DFT results

| crystal | space group | system | functional | theoretical energy gap [eV] |
|---|---|---|---|---|
| AlB5N4P2 | Cm, #8 | under 4 GPa pressure | GFN1-xTB (tight binding) | 0.00 |
| Mg2AsBr | R3m, #160 | under 8 GPa pressure | LDA | 0.16 |
| ZrP2 | Pnma | - | PBE | 0.00 |
| SnGeSi10 | Cm, #8 | - | LDA | 0.30 |